Crystal	Space group	Case	Functional	Remark	Result
rhombohedral ScIn$_2$GaO$_6$	R3	neutral vacancy on the scandium sublattice (V$_{\mathrm{Sc}}$), 40-atom cell	GGA-PBE	-	net spin moment of the cell 3 μB; largest spin moment on one atom 0.456 μB
cubic YPtSb	F$\bar{4}$3m	vanadium dopant on an yttrium site, 25% V	HSE	-	net spin moment of the cell 1.998 μB; largest spin moment on one atom 2.096 μB
rhombohedral Sc$_2$GaAlO$_6$	R3	silicon dopant on a gallium site (Si$_{\mathrm{Ga}}$), 1 in 4	r²SCAN	-	net spin moment of the cell 0.999 μB; largest spin moment on one atom 0.079 μB
fergusonite YNbO4	C2/c	N substituting for O (4-fold site), 12.5% N	revTPSS	-	net spin moment of the cell 1 μB; largest spin moment on one atom 0.490 μB
β-Si$_3$N$_4$	-	carbon dopant on a nitrogen site (C$_{\mathrm{N}}$) (site 1 of 2), 1 in 16	AM05	doubtful	net spin moment of the cell 0.500 μB; largest spin moment on one atom 0.174 μB
orthorhombic CdMg$_3$SeTe$_3$	Pmm2	gallium dopant on a magnesium site (Ga$_{\mathrm{Mg}}$) (next to 1 Se and 3 Te), 1 in 12	GGA-PBEsol	doubtful	net spin moment of the cell 0.498 μB; largest spin moment on one atom 0.116 μB
trigonal GeSi$_5$	P3m1	neutral vacancy on the germanium sublattice (V$_{\mathrm{Ge}}$), 24-atom cell	HSE	doubtful	net spin moment of the cell 0.500 μB; largest spin moment on one atom 0.109 μB
wurtzite BN	-	zinc substituting for boron, substituted fraction x = 1/18	HSE	doubtful	net spin moment of the cell 0.994 μB
tetragonal GeSi$_5$N$_8$	I$\bar{4}$	bismuth dopant on a silicon site (Bi$_{\mathrm{Si}}$) (site 1 of 2), 1 in 10	GGA-PBEsol	doubtful: the moment doesn't fit the electron count, so bands are partly filled on this k-mesh	net spin moment of the cell 0.874 μB; largest spin moment on one atom 0.122 μB
tetragonal CdCr$_2$S$_4$	I4$_1$/amd	gallium dopant on a cadmium site (Ga$_{\mathrm{Cd}}$), 1 in 4	r²SCAN	doubtful: the moment doesn't fit the electron count, so bands are partly filled on this k-mesh	net spin moment of the cell 24.89 μB; largest spin moment on one atom 3.162 μB
antifluorite Rb2Te	Fm-3m	neutral Rb vacancy, 24-atom cell	r2SCAN+rVV10	-	net spin moment of the cell 1 μB; largest spin moment on one atom 0.101 μB
sinoite (Si$_2$N$_2$O)	-	chlorine dopant on an oxygen site (Cl$_{\mathrm{O}}$), 1 in 6	LDA	-	net spin moment of the cell 1 μB; largest spin moment on one atom 0.149 μB
tetragonal Ba$_4$Zr$_3$SnO$_{12}$	P4/mmm	neutral vacancy on the zirconium sublattice (V$_{\mathrm{Zr}}$) (site 1 of 2), 40-atom cell	LDA	-	net spin moment of the cell 3.911 μB; largest spin moment on one atom 0.539 μB
monoclinic ScInAlN$_3$	Cc	zinc dopant on an aluminum site (Zn$_{\mathrm{Al}}$), 1 in 6	r²SCAN	-	net spin moment of the cell 1 μB; largest spin moment on one atom 0.316 μB
wurtzite ZnO	P6$_3$mc	nitrogen dopant on an oxygen site (N$_{\mathrm{O}}$), 12.5% N	PBE+D3	doubtful: the moment doesn't fit the electron count, so bands are partly filled on this k-mesh	net spin moment of the cell 0.643 μB; largest spin moment on one atom 0.111 μB
trigonal SnSSe	P3m1	phosphorus dopant on a selenium site (P$_{\mathrm{Se}}$) (site 2 of 3), 1 in 12	LDA	doubtful	net spin moment of the cell 0.011 μB; largest spin moment on one atom 0.002 μB